r2SCAN+U gives rhombohedral CoFe<sub>2</sub>CrO<sub>6</sub> (R3) a computed E<sub>g</sub>^dir of 1.70 eV.
HSE predicts that Ba2B2O3F4 (R32) has a computed E<sub>g</sub>^dir of 7.97 eV, a theoretical density of 4.71 g cm⁻³ and a formation energy ΔE<sub>cp</sub> relative to the most competing phases of 38 meV/atom.